We ran r2SCAN ΔSCF on a Ga atom (neighbours O at 1.86, 1.88 and 1.88 Å; H at 1.57 Å; nearest metal Zn at 2.94 Å; 1.57 Å from the defect) at an O vacancy holding one H (charge -1; as H on metal; the missing O was bonded to 2 Ga and 2 Zn; nearest metals Ga at 1.8 Å, Zn at 2.5 Å, Ga at 2.9 Å, In at 3.3 Å and Zn at 3.5 Å) in amorphous InGaZnO4 of low density (5.24 g/cm³) (remark: not checked against measurements; a learned potential made the glass; it may ionize in a larger cell; metals trap two of the electrons, and in HSE06 such forms are almost never as stable as charge +1; includes a lasting rearrangement of the glass; without the cell's charged background, about 0.2 eV higher per unit of positive charge) and found that its E$_{B}$(Ga 2p) − ⟨E$_{B}$(Ga 2p, defect-free film)⟩ is -0.17 eV.